AlMe3 adsorbed on θ-TaN(0001), with a full layer of NH in the places of the next N (molecular adsorbate, areal density 1.12 nm⁻²) was studied in vdW-DF2 (remark: an idealized termination), where its minimum Al-N distance between adsorbate Al and surface N equals 2.17 angstrom.
an m-HfO2 (100) slab in vacuum (P21/c, 6 cation layers) (NH3 adsorbed on both faces, 1 per 27 Å² on each) was studied in r²SCAN+rVV10 (remark: not checked against measurements; sensitive to the arrangement of H), where its absolute difference in E_vac between the top and bottom surfaces equals 0.00 eV and its ΔIP vs. bare film (bulk VBM reference, mean of both surfaces) equals -2.09 eV.